Calculated properties

We ran PBEsol on the La₃PdZn (100) surface (C2/m) (film 8.2 angstroms in thickness) and found that its work function φ is 2.7 eV.
We ran r2SCAN on a neutral Ba self-interstitial (Baᵢ) in BaPdP (P6̄m2) (24 atoms per supercell) and found that its displacement d_max of the most displaced host atom is 2.457 Å.